Calculated properties

compound & method & E_f [eV atom⁻¹] \\
\hline
AlMgNa2F7 weberite & DFT (r2SCAN) & -3.58 \\